In-Ga-Zn oxide (amorphous, 1:1:2 metal atomic ratio), Zn atom (neighbours O at 1.87, 1.96 and 1.99 Å; nearest metal Zn at 2.73 Å; 4.22 Å from the defect) at an O vacancy holding one H (charge 0; as H on metal; the missing O was bonded to 1 Ga and 2 Zn; nearest metals Ga at 1.8 Å, Zn at 2.1 Å, Zn at 2.7 Å, Zn at 2.8 Å and Zn at 3.7 Å) / HSE06 on r2SCAN geometries (remark: a learned potential made the glass; it may ionize in a larger cell; this form is never the stable one in HSE06) / s contribution to the local spin moment in the PAW sphere 0.030 electrons / p-electron spin moment of the atom within its PAW sphere 0.031 electrons / d spin density integrated over the atom's PAW sphere 0.013 electrons
Si dangling bond back-bonded to three Si atoms near the HfO2/Si(001) interface, 0.6 Å into the Si from interface 1, the upper (001) face of Si against HfO2, total charge 0, reaction: Si• + H2 → Si-H + H / DFT (r2SCAN) (remark: one path at one site in one model; the released atom ends up bonded, not free; the same calculation in HSE06 missed its lab check) / EIS − E(DB⁰) − E(H2, gas) 0.29 eV / apparent activation energy relative to the separated neutral dangling bond and gas-phase H2 1.32 eV / energy of the final state with respect to the neutral dangling bond plus free H2 0.59 eV / reaction energy from isolated reactants to isolated products 1.37 eV
monoclinic ordered Ga0.125Al0.875N (Cm), substitutional S impurity at the N site, ordered compound, not a random alloy, Wyckoff site 4b, 4 × Al at d_avg = 1.89 Å / r2SCAN with HSE06 band edges (remark: a lower state may be missing; a further charge may be stable; this method missed its lab check) / upper limit of the stable charge-state range 1 e / lowest value of q among the stable charge states 0.00 e
W/o-Hf0.5Zr0.5O2/W stack in short circuit ((001)-oriented Pca2_1 film, (110)-oriented metal), bcc tungsten constrained to the film's in-plane cell, ordered alloy 8 cationic layers thick, one domain, sharp interfaces, 1/2 surplus oxygen per outer-layer cation on the top-electrode side, polarization defined against cubic fluorite and pointing away from that side / RPBE on r2SCAN+rVV10 geometries (remark: not checked against measurements; includes any change in the interface's reconstruction) / relative formation energy ΔEf (stoichiometric interface as zero, O2 reservoir at 0 K, uncorrected) -3.44 eV per O added
gas-phase dissociation Ti(NMe2)4⁺ → Ti(NMe2)3⁺ + NMe2 / ωB97M-V//ωB97X-D3(BJ) (remark: not checked against measurements) / ΔE of dissociation at 0 K 2.20 eV
Sn on W's site in amorphous WN, mean over sites / PBEsol on r2SCAN geometries (remark: not checked against measurements; a learned potential made the glass; only 2 sites gave a value; sites were chosen for an easy hop of the host's atom) / E_bind to an adjacent W vacancy (> 0 for attraction) 0.50 eV / excess activation energy of vacancy-mediated hopping over W's own (hop barrier difference less vacancy binding) -1.40 eV
Sc-doped wurtzite GaN with Sc on 58.3% of cation sites, cell and ions relaxed to zero stress, single Sc28Ga20N48 SQS cell / r2SCAN+rVV10 / ECN of Sc 4.1 / average bond distance of Sc to its bonded neighbors 2.103 Å / ECN of Ga 4.0 / average bond distance of Ga to its bonded neighbors 1.972 Å / ECN of N 3.9 / average bond distance of N to its bonded neighbors 2.039 Å
Si on the Al sublattice at the metastable structure of the Σ5 (310)[001] symmetric tilt boundary in θ-CuAl2, substitutional at an Al site 3.1 Å from the GB plane, one solute per 0.91 nm² / DFT (r2SCAN) (remark: not checked against measurements) / solute segregation energy, referenced to a substitutional site in bulk CuAl2 (negative values favour segregation) -0.10 eV
OH-terminated a-WO3 (4.1 OH/nm²) as a model for tungsten native oxide, reaction [C4H9O3P]H* + Ru(EtCp)2 → [C4H9O3P]Ru(EtCp)* + EtCpH (Ru(EtCp)2 = bis(ethylcyclopentadienyl)ruthenium) at a full inhibitor layer of butylphosphonic acid (bound by BuPO3H2 + OH* → PC4H10O3* + H2O; 1.4 per nm²), 10 Pa gas pressure, 1.46 nm² cell / transition-state theory on rev-vdW-DF2//r2SCAN+rVV10 (remark: not checked against measurements; its electronic state is in doubt; may be too low, as electrons probably enter the slab's coarsely sampled conduction band; one patch of a glass that a learned potential made; with estimated vibrations) / log k (base 10, k in s⁻¹) for the surface reaction from the adsorbed state at 250 °C -10.8
unsupported (110) thin film of polar orthorhombic HfO2 (space group Pmn21) with a thickness of 2 metal-atom layers, Miller indices referred to a 3.4 × 5.1 × 3.8 Å cell, clean surface / one-shot HSE06 on r2SCAN+rVV10 orbitals and geometries (remark: this method missed its lab check; the k-mesh can miss a band edge) / average bulk-referenced IP of the two surfaces 7.96 eV
gas-phase reaction ZrFCl3 → ZrFCl2 + Cl / a collision-limit estimate on PBE0-D3(BJ) (remark: not checked against measurements) / upper-bound log10 k(p→∞) at 200 °C, with k in s⁻¹ -35.5 / upper-bound log10 k(p→∞) at 300 °C, with k in s⁻¹ -26.3 / upper-bound log10 k(p→∞) at 400 °C, with k in s⁻¹ -19.9
a-SiO2 with one OH per six Si and one extra In atom, charge q = +1, average of all cells / HSE06 on r2SCAN geometries (remark: not checked against measurements; the glass is a bond-switching model) / overall barrier to travel 10 Å from the most stable position 1.05 eV